- Sc4Fe2NiBe (No. 166): DFT-r2SCAN bulk modulus 85 GPa